At the HSE12 level, Sc2ZrTe4 [Cmmm, no. 65] shows a calculated band-gap energy of 0.00 eV.